r2SCAN+rVV10 predicts that the reaction Ge-Ge + H2 → Ge-H + H-Ge of one molecule with one Ge-Ge bond in amorphous GeSe (at one 2.72 Å bond picked as typical, with the attacked Ge bonded to 2 Se and 1 Ge, and the leaving Ge to 2 Se and 2 Ge at angles of 114°, 115° and 127° to the bond, before the molecule comes) (remark: a learned potential made the glass) has a Bader charge on the attacked Ge atom of 0.58 e and a Bader charge on the leaving Ge atom of 0.46 e.
r2SCAN+rVV10 predicts that the reaction Ge-Se + HF → Ge-F + H-Se of one molecule with one Ge-Se bond in amorphous GeSe₂ network (at one 2.44 Å bond picked for a low transition state, with the attacked Ge bonded to 2 Se, and the leaving Se to 2 Ge at an angle of 94° to the bond, in the product) (remark: a learned potential made the glass; the attacked bond doesn't fully break) has a Bader charge on the attacked Ge atom of 1.04 e, a Bader charge on the leaving Se atom of -0.18 e, a QTAIM charge of the molecule's F atom of -0.75 e and an AIM charge on the hydrogen atom being transferred of -0.01 e.